First-principles data

crystal, space group, system, functional, remark, result, measured
CaSrHf2O6, Pmm2, -, r2SCAN+rVV10, doubtful: it includes the strain energy of another functional's geometry, ΔHf -3.6 eV atom⁻¹, -
Na, Fm-3m, -, AM05, -, D(E) averaged from about 0.2 eV below to about 0.2 eV above EF 0.462 states/eV per atom; ⟨vF⟩ 10.57 10⁵ m/s; orientationally averaged unscreened plasma frequency 6.023 eV; direction-averaged resistivity scaling figure of merit (ρ0λ) 13.97 10⁻¹⁶ Ω m², "Na (bcc, Im-3m): plasma energy = 5.71 eV (optical)"
Zn2Al3, C2/m, "biaxial ε∥ = -1%, (100) plane", PBE, -, D(E) averaged from about 0.2 eV below to about 0.2 eV above EF 0.354 states/eV per atom, -
VI2, P-3m1, -, LDA, -, bulk modulus B0 24 GPa, bulk modulus = 27.4 GPa